DFT results

InGaZnO4 in a low-density amorphous state at 5.53 g/cm³, Ga atom (bonded to 4 O at 1.80 to 1.89 Å) (the higher in coupling of 2 such), sample 5, generated by quenching, no defect introduced
functional: r2SCAN with semicore states
remark: such values missed their lab check; a learned potential made the glass
quadrupole interaction constant C_Q of the ⁷¹Ga nucleus: 26.8 MHz